Simulation summary

Within HSE06+D3, Cu2TeCl6 (R-3) is found to have a lattice constant a of 6.504 Å, a lattice constant c of 18.67 Å, a density of 3.404 g/cm³, a mean distance to the nearest neighbour of 2.283 Å and a mean spacing of the layers of 6.223 Å.
Within HSE06 hybrid DFT, a nickel-on-cobalt substitution in CoCu6Al intermetallic (Pmmm) (1 out of 4) is found to have a density of states within about 0.4 eV of the Fermi level of 0.264 states/eV per atom, a spin polarisation near the Fermi level of -3.24 %, a net spin moment of the cell of 2.15 μB and a largest spin moment on one atom of 2.030 μB.
Within HISS, the (101) facet of TiRh5Ga4 intermetallic (P4/mmm) (thickness t = 11.5 Å) is found to have a calculated band gap of 0.00 eV.
The neutral sulfur vacancy (site 2 of 3) in ordered ZnS0.5Se0.5 (Pm) (24-atom supercell) was studied in r2SCAN meta-GGA, where its mean outward shift of the defect site's first shell of neighbours equals -0.112 Å and its largest shift of a host atom equals 0.670 Å.
The (100) facet of UFe2CSi (Cmcm) (thickness t = 3.7 Å) was studied in MACE-MPA-0 (machine-learned potential), where its surface energy equals 1.94 J/m2.
The (11-20) facet of potassium silver fluoride (KAgF6) (R-3m) (thickness t = 7.7 Å) was studied in DFT-LDA, where its calculated band gap equals 1.00 eV.
Within r2SCAN meta-GGA, a 2D form of Ti2Pt3S5Se5 (Cm) (N = 2 layers) (remark: doubtful) is found to have an ionization energy of 6.01 eV.
Within DFT (PBEsol), the neutral nickel vacancy in magnesium rhodium nickel boride (Mg2Rh5NiB2) (P4/mbm) (40-atom simulation cell, with respect to the elemental phases) is found to have a defect formation energy of 1.16 eV.
Within sX-LDA, the (001) facet of PdAsS (P213) (thickness t = 11.8 Å) (remark: doubtful: this k-mesh is coarse for a metal) is found to have an ionization energy of 5.51 eV.
A neutral Sn vacancy in Ba4CaSn3O12 (Im-3m) (40-atom cell, from the pure elements) was studied in HSE06 hybrid DFT (remark: doubtful: it includes the strain energy of another functional's geometry), where its defect formation energy equals 14.79 eV.
Within r2SCAN+rVV10, the (100) facet of ordered PtGe0.5Si0.5 (Pmma) (thickness t = 7.3 Å) is found to have a work function of 5.07 eV.
A tin-on-silicon substitution (site 7 of 11) in Si11C3 (Cm) (1 out of 33) was studied in HISS+SOC, where its density of states within about 0.4 eV of the Fermi level equals 0.074 states/eV per atom.